Calculated properties

Task: estimate the HSE06 result for cesium hexafluorosilicate [#225] (ε_[111] = -2%, uniaxial).
Answer: calculated lowest direct band-gap energy E_dir 9.450 eV

Q: What does r²SCAN+D4 give for AlBNSb [#25] (at a pressure of 4.5 GPa) (remark: doubtful: the cells may differ in a second way, such as a distortion that only some of them made, so their differences needn't come from the stated change)?
A: The density of states within about 0.2 eV of the Fermi energy is 0.262 states/eV per atom.

Task: estimate the r2SCAN result for K2NaCl3 [#156] (ordered P3m1 structure with 33% unlike-atom pairs) (remark: doubtful: it includes the strain energy of another functional's geometry).
Answer: energy relative to the P-3m1 ordering with 33% unlike pairs -0.013 meV/atom

Task: estimate the GFN1-xTB (tight binding) result for GeSi11 [#8] (remark: without LO-TO splitting).
Answer: highest optical phonon frequency at Γ 442 cm⁻¹

Task: estimate the r²SCAN+SOC result for Hf2TiC3 [#139].
Answer: cell volume per atom 11.8 Å3/atom

Q: What does HSEsol give for a two-dimensional (2D) nanosheet of MgFeClBr3?
A: The largest atomic spin magnetic moment is 3.615 Bohr magnetons.

Q: What does PBE give for In3V3N8 [Pm] (+1.2% biaxial strain in the (001) plane)?
A: The cell volume per atom is 15.1 Å3/atom.

Q: What does r2SCAN give for antifluorite rubidium sulfide [#225] (ε_biax = -3% in the (001) plane, all other strains zero)?
A: The wavenumber of the lowest-lying optical phonon at the Brillouin zone centre (negative if imaginary) is 85.71 cm⁻¹.